With r²SCAN, we obtain for Mo Σ5 (001) twist GB (bcc) with Cr (A = 0.99 nm² per solute) (remark: only its sign was checked against measurements) a Rice-Wang change in the work of separation per solute atom (negative if embrittling) (solute at its most stable site on either fracture surface) of 0.19 eV and a change in the work of separation per area (solute at its most stable site on either fracture surface) of 0.03 J/m².